{"compound": "NaRhSe₂", "space_group": "R-3m, no. 166", "method": "TASK", "calculated band gap [eV]": 1.2}
{"compound": "Mg8SeTe7", "space_group": "Fmm2", "system": "-0.75% biaxial strain in the (100) plane", "method": "r2SCAN+D3(BJ)", "calculated band gap [eV]": 2.9}
{"compound": "Cr3Ge", "space_group": "Fm-3m", "method": "r2SCAN+SOC", "calculated band gap [eV]": 0.0, "experimental value": "Cr3Ge (A15, Pm-3n): band gap = 0 eV (a metal, no gap)"}
{"compound": "C₆H₁₄Fe₂N₄O₄Se₂", "space_group": "P-1, no. 2", "method": "HISS", "calculated band gap [eV]": 2.6}
{"compound": "C₁₈H₁₆Cl₂N₄Pd", "space_group": "P-1, no. 2", "system": "pressure: 1 GPa", "method": "rVV10", "calculated band gap [eV]": 2.3}
{"compound": "Y₈ON", "space_group": "C2, no. 5", "system": "+3% equibiaxial strain in (010), other strain components zero", "method": "PBEsol", "calculated band gap [eV]": 0.0}
{"compound": "YCo₅", "space_group": "P6/mmm, no. 191", "system": "+2% strain applied along the [11-20] axis", "method": "PBEsol", "calculated band gap [eV]": 0.0}
{"compound": "Ti₂Pd₂GaSb", "space_group": "Fdd2, no. 43", "method": "r²SCAN", "calculated band gap [eV]": 0.6}
{"compound": "SrSb4O6Br2", "space_group": "I4/mmm", "system": "+1.5% biaxial strain in the (001) plane, other dimensions held", "method": "HSE06+D3", "calculated band gap [eV]": 0.9}
{"compound": "MgBe₇S₅Se₃", "space_group": "P3m1, no. 156", "method": "DD-r2SCANH", "calculated band gap [eV]": 4.0}
{"compound": "Tl₂MgFCl₃", "space_group": "Immm, no. 71", "method": "HISS", "calculated band gap [eV]": 3.6}
{"compound": "KLiZnS₂", "space_group": "I-4m2, no. 119", "method": "PBEsol", "calculated band gap [eV]": 2.5}
{"compound": "β-CuCNS", "space_group": "R3m", "method": "GLLB-SC", "calculated band gap [eV]": 4.1, "experimental value": "optical gap = 3.6 eV (β, p-type, absorption edge at 345 nm, diffuse reflectance)"}
{"compound": "Hf2Sn2S5Se3", "space_group": "Pm", "method": "HSE06+D3", "calculated band gap [eV]": 0.7}
{"compound": "Hg₂SiS₄", "space_group": "I-42m, no. 121", "method": "DD-RSH-CAM", "calculated band gap [eV]": 2.4}
{"compound": "BaLaFeAsO₆", "space_group": "Cm, no. 8", "method": "PBEsol+DMFT", "calculated band gap [eV]": 1.4}